First-principles data

TaNiTe2 (Pmna)
functional: HSE06+D3(BJ)
calculated E_gap: 0.00 eV

NbAu2(11-20) surface (P6/mmm), 6.9 Å slab
functional: HLE17
calculated E_gap: 0.00 eV